Calculations on CsLaMnS3 (Cmcm) with r2SCAN+rVV10 yield a maximum sphere-projected spin moment of 4.04 Bohr magnetons.
Calculations on Hf3Cu2Zn7 (R-3m) with r2SCAN meta-GGA yield an average partial charge on hafnium by Bader partitioning of 1.28 e, an average partial charge on copper by Bader partitioning of -0.50 e and an average partial charge on zinc by Bader partitioning of -0.41 e.
With r2SCAN+rVV10, we obtain for C8H9CoNO6 (P-1) a shear modulus G of 12.4 GPa, an E-modulus of 32.6 GPa, a negative ratio of transverse to axial strain of 0.31, a density of 2.01 g/cm³, a B of 22.5 GPa and a universal elastic anisotropy (A_U) of 4.2.
With r2SCAN + spin-orbit coupling, we obtain for CrIr3 (Pmmn) an orbital contribution to the Cr magnetic moment with spins oriented along the c axis of 0.105 Bohr magnetons and a m_orb(Cr) for M ∥ a of 0.066 Bohr magnetons.